Computed values

| crystal | case | theory | remark | result |
|---|---|---|---|---|
| 1L-PtS2 on polar 1L α-In2Se3 | (2×2)/(√3×√3)R30° supercell, polar layer strained to match, polarization pointing toward PtS2 on its tetrahedral side | rev-vdW-DF2 with spin-orbit coupling | not checked against measurements | valence band maximum relative to the vacuum above (at Γ in the supercell's folded zone) -5.487 eV; contribution of layer 1 from the bottom to the valence band maximum 100 %; contribution of layer 2 from the bottom to the valence band maximum 0.00 %; conduction band minimum relative to the vacuum above (at 0.92 of the way from Γ to M in the supercell's folded zone) -4.793 eV; CBM weight on layer 1 from the bottom 2 %; CBM weight on layer 2 from the bottom 98 % |
| 4-layer stack of H-MoTe2 in AbA BcB AbA BaB stacking | stacking sequence read from the bottom up, capital letters denote anions | HSE06 on r²SCAN+rVV10 geometries | not checked against measurements | E_VBM(Γ) − E_vac (top side) -5.126 eV; contribution of layer 1 from the bottom to the valence band maximum 11 %; contribution of layer 2 from the bottom to the valence band maximum 45 %; contribution of layer 3 from the bottom to the valence band maximum 36 %; contribution of layer 4 from the bottom to the valence band maximum 8 %; CBM energy at 0.60 of the distance from Γ to K, referenced to the top-surface vacuum level -3.782 eV |
| monolayer SnS2 on a polar monolayer of α-In2Se3-type Ga2Se3 | 1×1 on 1×1 cells, the polar layer strained to fit, the polar layer's dipole towards SnS2, which lies on its fourfold side | optB86b-vdW | not checked against measurements; rough, as the gap is nearly or fully closed | VBM relative to the vacuum level above -5.402 eV; conduction band minimum relative to the top vacuum level -5.427 eV |
| a stack of MoSe2, WSe2 and MoSe2 (bottom to top) in AbA CaC AbA stacking | sites lettered from the bottom, anions in capitals, strained to a common lattice | rev-vdW-DF2 | not checked against measurements | VBM relative to the vacuum level above -5.236 eV; conduction band minimum relative to the top vacuum level -4.170 eV |